Computed values

Task: estimate the HSE06 result for Mg$_{\mathrm{Al}}$-Mg$_{\mathrm{Al}}$ in α-aluminum oxide (charge +1, spin 3/2, about C1 symmetry, nucleus: O with 4 Al at 1.87 to 2.04 Å, 2.49 Å from the atom with the most spin) (remark: the ground state is unsure).
Answer: smallest-magnitude principal value of the ¹⁷O hyperfine tensor 2.87 MHz, ¹⁷O HFC principal value A$_{ii}$ (second largest in magnitude) 2.90 MHz, ¹⁷O A-tensor eigenvalue of largest magnitude -25.2 MHz and core spin-polarisation contribution to A$_{iso}$(¹⁷O) 7.80 MHz

Q: What does HSE06 give for Ti on Hf's site in HfO2 (Pca21) (charge +2, spin 1, about C1 symmetry, nucleus: O with 3 Hf at 2.02 to 2.22 Å, 2.66 Å from the atom with the most spin) (remark: a lower, rearranged state exists; the electron may be partly the host's own)?
A: The smallest-magnitude principal value of the ¹⁷O hyperfine tensor is 0.55 MHz, the ¹⁷O HFC principal value A$_{ii}$ (second largest in magnitude) is -0.91 MHz, the ¹⁷O A-tensor eigenvalue of largest magnitude is -14.2 MHz and the core spin-polarisation contribution to A$_{iso}$(¹⁷O) is 4.34 MHz.